With r²SCAN, we obtain for Hf3Ru4Zn (space group #123) a Hf 5d PDOS at EF (states/eV/Hf atom) of 0.28, a Ru 4d PDOS at EF (states/eV/Ru atom) of 0.41 and a Zn 3d PDOS at EF (states/eV/Zn atom) of 0.026.

Calculations on ScCu8In3 (space group R3m) with r²SCAN yield a closest Cu–Cu contact distance of 2.48 Å, a minimum Cu–In interatomic distance of 2.90 Å and a minimum Sc–Cu interatomic distance of 2.91 Å.

Calculations on La3Ga8 (space group #71) with r²SCAN yield an incompressibility of 73 GPa.

Calculations on C20H28S4 (space group #2) with r2SCAN+rVV10 yield a modulus of rigidity (G) of 5.7 GPa, an E of 14.5 GPa, a lateral contraction ratio ν of 0.28, a ρ of 1.38 g cm⁻³, a bulk modulus of 10.6 GPa and an A^U of 1.5.

Calculations on ordered Ga0.75Al0.25Se (space group #186) with r2SCAN+rVV10 yield a B/G of 1.64, a longitudinal sound velocity vL of 3.52 km/s, a transverse elastic wave velocity vt of 2.04 km/s, a mean acoustic wave velocity of 2.27 km/s, a θD of 232 K and a minimum lattice thermal conductivity κ_min of 0.50 W/(m·K).

Calculations on Tl2CdNpS4 (space group #10) with HSE06 yield a calculated min. direct gap of 1.80 eV.

With r²SCAN, we obtain for Sc3Ru2Ir (space group #123) an imaginary part of the interband dielectric function at 0.5 eV of 51, an imaginary part of the interband dielectric function at 0.75 eV of 21, an imaginary part of the interband dielectric function at 1 eV of 20, an imaginary part of the interband dielectric function at 1.25 eV of 13, an imaginary part of the interband dielectric function at 1.5 eV of 8.2 and an imaginary part of the interband dielectric function at 2 eV of 9.4.

Calculations on CsSbO2 (space group C2/c) with HSE06 yield a calculated band gap of 3.42 eV.

With r2SCAN+rVV10, we obtain for C12H11N3 (space group P21) an electron DOS mass mde of 10 m0, an effective density of states in the conduction band at 300 K of 8.1e+20 per cm³, an energy of the next conduction band above the lowest one of 0.00 eV, a mh* of 13 m0, a mdh* of 19 m0 and an effective valence band density of states (300 K) of 2e+21 per cm³.

Calculations on Ca6IrZn (space group Amm2) with r²SCAN yield a spontaneous magnetization of 0.013 T and a Fermi-level spin polarization of 4 %.

Calculations on BaCu4S4 (space group #87) with r²SCAN yield a real part ε1 of the complex permittivity for 633 nm light of 1.9 and an imaginary part of the dielectric constant at a wavelength of 633 nm of 1.2.

Calculations on InPu2Br6 (space group #162) with r2SCAN+rVV10 yield a minimum Pu–Br interatomic distance of 2.94 Å and a minimum In–Br interatomic distance of 3.25 Å.

Calculations on LaYCu2GeSi (space group P3m1) with r²SCAN yield a minimum Cu–Ge interatomic distance of 2.43 Å, a minimum Cu–Si interatomic distance of 2.43 Å, a minimum Y–Cu interatomic distance of 3.03 Å and a minimum La–Si interatomic distance of 3.20 Å.

Calculations on Nb3Mn7FeIn (space group #156) with r²SCAN yield a worst-axis ρ0λ of 44.8 ×10⁻¹⁶ Ω m².

With r²SCAN, we obtain for Ca2AlSn (space group P21/m) a mean Ca Bader volume of 16.4 Å3, a mean Al Bader volume of 35.3 Å3 and a mean Sn Bader volume of 49.3 Å3.

Calculations on Bi2Te3 (space group #62) with r2SCAN shifted to the HSE06 gap + spin-orbit coupling yield a refractive index along the a axis at 589 nm of 4.32, a refractive index along the b axis at 589 nm of 4.30 and an index of refraction for c-polarized light (589 nm) of 4.73. In experiments on Bi2Te3 (R-3m), the refractive index is 9.2. In experiments on Bi2Te3 (phase not stated), the refractive index is 9.2 (single crystal, in the basal plane, over 8-14 um wavelength).